Calculated properties

## the reaction Me-amd* → CH3NC(CH3)NCH2* + H* on Al/Cu-terminated η2-CuAl(001) (axes b < c < a), Me-amd: N,N'-dimethylacetamidinate
rev-vdW-DF2 results
remark: this method missed its lab check
intrinsic activation energy of the surface step, from the adsorbed reactant: 1.68 eV

## CH<sub>3</sub>OH* → CH<sub>3</sub>* + OH* on CO/Ru(0001) (CO precoverage = 5.9 nm⁻²), 1.02 nm² surface supercell
rev-vdW-DF2 results
remark: this method missed its lab check on clean surfaces' barriers
intrinsic activation energy of the surface step, from the adsorbed reactant: 1.78 eV
reverse E<sub>a</sub> relative to isolated adsorbed products: 2.53 eV
transition-state energy referenced to the vapor-phase reactant: 0.72 eV
ΔE<sub>TS</sub> relative to the clean surface (gas-phase reference for both): -0.20 eV

## CH<sub>3</sub>(a) → CH<sub>2</sub>(a) + H(a) on CoSi<sub>2</sub>(110)-Co/Si
rev-vdW-DF2 results
remark: this method missed its lab check
intrinsic activation energy of the surface step, from the adsorbed reactant: 0.61 eV

## reaction AlH(dmap)* → Al(dmap)* + H* on Al-terminated NiAl(100), dmap: 1-dimethylamino-2-propoxide
rev-vdW-DF2 results
remark: this method missed its lab check
intrinsic activation energy of the surface step, from the adsorbed reactant: 0.38 eV

## decomposition of *Al(C<sub>2</sub>H<sub>5</sub>)<sub>3</sub> to *Al(C<sub>2</sub>H<sub>5</sub>)<sub>2</sub> and *C<sub>2</sub>H<sub>5</sub> over Al-terminated θ-CuAl<sub>2</sub>(001) already covered by 6.2 I adatoms per nm², 1.46 nm² surface supercell
rev-vdW-DF2 results
remark: this method missed its lab check on clean surfaces' barriers
intrinsic activation energy of the surface step, from the adsorbed reactant: 1.19 eV
transition-state energy referenced to the vapor-phase reactant: 0.55 eV

## CH<sub>3</sub>Cl* dissociation to CH<sub>3</sub>* and Cl* on Mo/Si-terminated t-MoSi<sub>2</sub>(110)
RPBE//rev-vdW-DF2 results
intrinsic activation energy of the surface step, from the adsorbed reactant: 0.69 eV
transition-state energy referenced to the vapor-phase reactant: 0.58 eV

## decomposition of surface-bound SiF<sub>3</sub> to surface-bound SiF<sub>2</sub> and fluorine adatom on Rh(100)
rev-vdW-DF2 results
remark: this method missed its lab check
intrinsic activation energy of the surface step, from the adsorbed reactant: 1.13 eV

## elementary step CH<sub>3</sub>OH* → CH<sub>2</sub>OH* + H* on CO-covered Ir(111) with 3.9 preadsorbed CO per nm², 1.03 nm² surface supercell
optB88-vdW//rev-vdW-DF2 results
remark: the same calculation in rev-vdW-DF2 missed its lab check on clean surfaces' barriers
intrinsic activation energy of the surface step, from the adsorbed reactant: 0.98 eV
reverse E<sub>a</sub> relative to isolated adsorbed products: 0.94 eV
ΔE<sub>TS</sub> relative to the clean surface (gas-phase reference for both): 0.27 eV

## MoO<sub>2</sub>Br<sub>2</sub>* dissociation to MoO<sub>2</sub>Br* + Br* on the (110) face of Si-terminated Mo<sub>3</sub>Si carrying 3.7 N(CH<sub>3</sub>)<sub>2</sub> per nm², 1.35 nm² surface supercell
r²SCAN+rVV10//rev-vdW-DF2 results
remark: the same calculation in rev-vdW-DF2 missed its lab check on clean surfaces' barriers; the layer rearranges into a higher form than its reference, and a lower one may exist; the barrier may be too high, as the path starts above the reactants' lowest state; the search may have missed a lower arrangement of the layer
intrinsic activation energy of the surface step, from the adsorbed reactant: 0.97 eV

## dissociation of adsorbed SiHCl<sub>3</sub> into adsorbed SiCl<sub>3</sub> and H on CO-precovered Ni/Si-terminated NiSi(111) (8.6 CO/nm²), 1.16 nm² surface supercell
optB88-vdW//rev-vdW-DF2 results
remark: the same calculation in rev-vdW-DF2 missed its lab check on clean surfaces' barriers; the surface itself rearranges
intrinsic activation energy of the surface step, from the adsorbed reactant: 2.01 eV
transition-state energy referenced to the vapor-phase reactant: 1.46 eV
ΔE<sub>TS</sub> relative to the clean surface (gas-phase reference for both): 1.60 eV

## NiCl<sub>2</sub>(a) → NiCl(a) + Cl(a) on Si-terminated NiSi<sub>2</sub>(111) predosed to a coverage of 7.8 H atoms/nm², 1.15 nm² surface supercell
r²SCAN+rVV10//rev-vdW-DF2 results
remark: the same calculation in rev-vdW-DF2 missed its lab check on clean surfaces' barriers; the layer rearranges into a higher form than its reference, and a lower one may exist; it may split as it lands
intrinsic activation energy of the surface step, from the adsorbed reactant: 0.26 eV

## CH<sub>2</sub>NH<sub>2</sub>(a) → CH<sub>2</sub>NH(a) + H(a) on RuAl(110)-Al/Ru
r²SCAN+rVV10//rev-vdW-DF2 results
remark: the same calculation in rev-vdW-DF2 missed its lab check; the slab's lower magnetic state isn't used
intrinsic activation energy of the surface step, from the adsorbed reactant: 1.00 eV

## reaction Al(CH3CH(CH2)CH3)2(MeCp)* → Al(CH3CH(CH2)CH3)2* + (MeCp)* on Al-terminated D023-ZrAl3(110)
optB88-vdW//rev-vdW-DF2 results
remark: the same calculation in rev-vdW-DF2 missed its lab check
intrinsic activation energy of the surface step, from the adsorbed reactant: 0.15 eV
transition-state energy referenced to the vapor-phase reactant: -1.27 eV

## SiH<sub>3</sub>N(CH<sub>3</sub>)<sub>2</sub>(a) → SiH<sub>2</sub>N(CH<sub>3</sub>)<sub>2</sub>(a) + H(a) on Si-terminated TaSi<sub>2</sub>(10-12) predosed to a coverage of 15.7 F atoms/nm², 1.53 nm² surface supercell
RPBE//rev-vdW-DF2 results
remark: the surface itself rearranges; the layer rearranges into a lower form than its reference; it may split as it lands; the layer has a lower arrangement that the search missed; the barrier may be too high, as the path starts above the reactants' lowest state; counts from the reactant's rearranged layer; the top may be too high, as its layer is in a higher form than the reactant's; the search may have missed a lower arrangement of the layer; may include a further rebuilding of the surface
intrinsic activation energy of the surface step, from the adsorbed reactant: 1.62 eV

## the reaction CH2NH2* → CH2NH* + H* on Al-terminated Ni2Al3(10-11)
optB88-vdW//rev-vdW-DF2 results
remark: the same calculation in rev-vdW-DF2 missed its lab check
intrinsic activation energy of the surface step, from the adsorbed reactant: 1.01 eV

## the reaction AlH(CH3)2* → AlH(CH3)* + CH3* on Al/Rh-terminated RhAl(110) precovered with 3.0 CH2CHCH2 per nm², 1.01 nm² cell
r²SCAN+rVV10//rev-vdW-DF2 results
remark: the same calculation in rev-vdW-DF2 missed its lab check on clean surfaces' barriers; the saddle has no imaginary mode on a rigid slab
intrinsic activation energy of the surface step, from the adsorbed reactant: 0.97 eV
reverse E<sub>a</sub> relative to isolated adsorbed products: 0.86 eV
transition-state energy referenced to the vapor-phase reactant: -1.79 eV

## reaction Mo((CH3)3CN)2(N(CH3)2)2* → Mo((CH3)3CN)2(CH3NCH2)(N(CH3)2)* + H* on Mo(321) precovered with 7.8 H per nm², 1.67 nm² surface supercell
rev-vdW-DF2 results
remark: this method missed its lab check on clean surfaces' barriers
intrinsic activation energy of the surface step, from the adsorbed reactant: 0.71 eV
transition-state energy referenced to the vapor-phase reactant: -3.41 eV

## reaction Ni(CH3NC(CH3)NCH2)(Me-amd)* → Ni(Me-amd)* + CH3NC(CH3)NCH2* on Ni(111), Me-amd: N,N'-dimethylacetamidinate
r²SCAN+rVV10//rev-vdW-DF2 results
remark: the same calculation in rev-vdW-DF2 missed its lab check; the barrier may be too low, as DFT didn't follow the whole path; DFT didn't follow the whole path
intrinsic activation energy of the surface step, from the adsorbed reactant: 0.76 eV

## AlH(CH<sub>3</sub>)<sub>2</sub>* → AlH(CH<sub>3</sub>)* + CH<sub>3</sub>* on Al<sub>3</sub>Ta(110) with Al termination and a N(CH<sub>3</sub>)<sub>2</sub> precoverage of 3.6 per nm², 1.4 nm² surface supercell
rev-vdW-DF2 results
remark: this method missed its lab check on clean surfaces' barriers; the layer rearranges into a higher form than its reference, and a lower one may exist; only an estimate, as no saddle converged
intrinsic activation energy of the surface step, from the adsorbed reactant: 0.20 eV
ΔE<sub>TS</sub> relative to the clean surface (gas-phase reference for both): 0.37 eV

## reaction Sc(N(CH3)2)3* → Sc(CH3NCH2)(N(CH3)2)2* + H* on Sc/Si-terminated ScSi(010) (axes c < a < b)
RPBE//rev-vdW-DF2 results
remark: the barrier may be too low, as DFT didn't follow the whole path
intrinsic activation energy of the surface step, from the adsorbed reactant: 0.88 eV
transition-state energy referenced to the vapor-phase reactant: -0.82 eV

## the reaction HfH(cyclo[CCHCHCHCH])(Cp)* → HfH(Cp)* + cyclo[CCHCHCHCH]* on Hf/N-terminated HfN(100)
rev-vdW-DF2 results
remark: this method missed its lab check; the saddle has no imaginary mode on a rigid slab
intrinsic activation energy of the surface step, from the adsorbed reactant: 1.58 eV